DFT results

Compound, Space group, Method, Result
Sr2MnRh3Ge4, P-4m2, r2SCAN, Mn 3d orbital occupancy per atom 5.6; barycentre of the filled part of the Mn 3d band referenced to the Fermi energy -3.05 eV; Rh 4d orbital occupancy per atom 8.5; barycentre of the filled part of the Rh 4d band referenced to the Fermi energy -2.61 eV; Ge 4s orbital occupancy per atom 1.5; barycentre of the filled part of the Ge 4s band referenced to the Fermi energy -8.92 eV
Y₆MgIn₃, P2₁/m, r2SCAN, Y 4d orbital occupancy per atom 2.1; barycentre of the filled part of the Y 4d band referenced to the Fermi energy -1.32 eV; In 5s orbital occupancy per atom 1.2; barycentre of the filled part of the In 5s band referenced to the Fermi energy -5.69 eV; In 5p orbital occupancy per atom 2.4; barycentre of the filled part of the In 5p band referenced to the Fermi energy -1.82 eV
Zn₆Ga₂Al, P1̄, r2SCAN, Al 3p orbital occupancy per atom 2.5; barycentre of the filled part of the Al 3p band referenced to the Fermi energy -4.69 eV
Ti₅Si, R32, r2SCAN, Ti 3d orbital occupancy per atom 3.0; barycentre of the filled part of the Ti 3d band referenced to the Fermi energy -1.41 eV; Si 3p orbital occupancy per atom 3.2; barycentre of the filled part of the Si 3p band referenced to the Fermi energy -3.37 eV
Y₂Zn₃In₃, Pmmm, r2SCAN, In 5p orbital occupancy per atom 2.4; barycentre of the filled part of the In 5p band referenced to the Fermi energy -2.61 eV
C₄H₉Br₂NO₂, P2₁2₁2₁, r2SCAN+rVV10, N 2p orbital occupancy per atom 3.9; band center ε_2p − E_VBM of occupied N states -7.42 eV; Br 4p orbital occupancy per atom 5.4; band center ε_4p − E_VBM of occupied Br states -0.72 eV
BeInVF₆, P1, r2SCAN+U+rVV10, In 5s orbital occupancy per atom 1.8; band center ε_5s − E_VBM of occupied In states -1.04 eV; In 5p orbital occupancy per atom 0.4; band center ε_5p − E_VBM of occupied In states -4.16 eV; V 3d orbital occupancy per atom 2.9; band center ε_3d − E_VBM of occupied V states -2.37 eV
ThTiAsO, P4/nmm, r2SCAN, Th 6d orbital occupancy per atom 1.9; barycentre of the filled part of the Th 6d band referenced to the Fermi energy -4.78 eV; Th 5f orbital occupancy per atom 0.6; barycentre of the filled part of the Th 5f band referenced to the Fermi energy -3.78 eV; Ti 3d orbital occupancy per atom 3.0; barycentre of the filled part of the Ti 3d band referenced to the Fermi energy -1.57 eV